Calculated properties

Formula & Space group & System & Functional & Remark & Result & measured \\
\hline
Cs3NaMo2O8 & P-3m1 & - & GGA-PBEsol & - & C33 68.83 GPa; C44 8.62 GPa; VRH Poisson's ratio 0.298; longitudinal acoustic velocity (polycrystalline average) 3.091 km s⁻¹; transverse elastic wave velocity in the polycrystal 1.659 km s⁻¹; Debye temperature from elastic constants 203.1 K & - \\
Cs3RbBr4 & Cmmm & - & r²SCAN & - & unit-cell parameter a 10.23 Å; b 14.45 Å; c lattice constant 5.103 Å; crystal density 3.541 g/cm³; mean nearest-neighbor separation 3.575 Å; shortest Cs–neighbor distance in the first coordination shell 3.613 Å & - \\
FeIr7 & Fm-3m & - & BEEF-vdW & not the ground state & net spin moment 0.52 μ_B/atom & - \\
CuAs & P-3m1 & - & HSE12s & - & theoretical electronic band gap 0.00 eV & - \\
CaBiAsO6 & P312 & - & LDA & - & ΔEf -1.85 eV atom⁻¹ & - \\
Mg2HgZnTe4 & P3m1 & - & GGA-PBEsol & - & K0 40 GPa & - \\
Ta3HfV2C6 & P4mm & - & HSE06 & - & theoretical electronic band gap 0.00 eV & - \\
Fe2CuAl3 & P4/mmm & +0.75% uniaxial strain along [110] & PET-OMat-S (machine-learned potential) & without LO-TO splitting & ω_max(Γ) 366 cm-1 & - \\
ScGaN2 & Cm & - & HSE06 & - & theoretical electronic band gap 3.01 eV & - \\
Ga2CS & I-42d & -1.2% biaxial strain in the (100) plane & GGA-PBEsol & - & static relative permittivity 12.8 & - \\
V2MoSi2 & P4/mbm & - & GGA-PBEsol & doubtful: the average over energy may be far from the value at the Fermi level itself, and can even change the other way & electronic density of states near the Fermi level (within about 0.2 eV) 0.868 states/eV per atom & - \\
Hf2Nb2VN5 & P3m1 & - & GGA-PBEsol & - & electron-phonon resistivity at 300 K 30.5 μΩ-cm & - \\
WMo4 & C2/m & - & HSE03 & - & electronic density of states near the Fermi level (within about 0.2 eV) 0.457 states/eV per atom & - \\
LaInS2 & Amm2 & - & r²SCAN & - & ΔEf -1.68 eV atom⁻¹ & - \\
CoPt2 & Immm & - & GGA-PBEsol & - & ΔEf -0.04 eV atom⁻¹ & - \\
Hf3Si2 & P4/mbm & -1% biaxial strain in the (110) plane & AM05 & - & mean atomic volume 17.3 Å^3/atom & - \\
Al3BP3As & Pmm2 & +0.75% biaxial strain in the (001) plane & GGA-PBEsol & doubtful & static relative permittivity 11.6 & - \\
2H-SnS2 & P-3m1 & +1.6% uniaxial strain along [11-20], other dimensions held & HSE06+D3(BJ) & - & theoretical lowest direct band-gap energy E_dir 2.740 eV & unstrained SnS2 (CdI2 type, P-3m1): smallest direct gap 2.88 eV (single crystal, forbidden direct transitions, optical absorption) \\
Ag2Au & Cmcm & on the lattice of Ag2In & r²SCAN & - & electronic density of states near the Fermi level (within about 0.2 eV) 0.277 states/eV per atom; ħω_p (directional average) 7.741 eV; mean ρ0 × λ over crystal directions 10.42 10⁻¹⁶ Ω m² & - \\
La2CdO2 & Fmmm & - & vdW-DF2 & - & electronic density of states near the Fermi level (within about 0.4 eV) 0.648 states/eV per atom & - \\
fcc copper & - & +5.4% shear strain between [001] and [110] & EAM (force field) & - & elastic strain energy 9.479 meV/atom; shear stress 4.697 GPa & - \\
ScAsSSe3 & P1 & - & optB88-vdW & without LO-TO splitting & ω_max(Γ) 389 cm-1 & - \\
MgBi2O6 & P4_2/mnm & +1% uniaxial strain along [001] & GGA-PBEsol & - & lowest q = 0 optical phonon frequency ν_opt (minus sign if imaginary) 65.53 cm-1 & - \\
MgZrIrIn & F-43m & - & r²SCAN & - & ΔEf -0.58 eV atom⁻¹ & - \\